Calculated properties

| Crystal | System | Functional | Remark | Ta 4f binding energy relative to gas-phase TaF5 (solid referenced to the Fermi level, gas to the vacuum level) [eV] | XPS binding-energy shift of Ta 4f referenced to the average line in the electrode's interior [eV] | Ta 4f BE shift due to initial-state effects, relative to the average BE inside the electrode [eV] | Screening part of the Ta 4f XPS chemical shift, measured from the mean peak position inside the electrode [eV] |
|---|---|---|---|---|---|---|---|
| amorphous Al2O3 layer between (001)-oriented TaN electrodes | Ta atom (bonded to 5 N at 2.18 to 2.30 Å, 1 O at 2.41 Å and 1 Ta at 2.81 Å; in the electrode's outer plane) in a stack | PBEsol ΔSCF on r²SCAN geometries | atoms' shifts narrowly missed their lab check; one small model of the interface; the stack has a lower, rebuilt form | -11.36 | -0.02 | -0.03 | 0.01 |